Computed values

Q: What does r2SCAN+D3(BJ) give for ordered VPtSe3.5Te0.5 in P3m1 (spins ferromagnetic)?
A: The calculated band gap is 0.00 eV.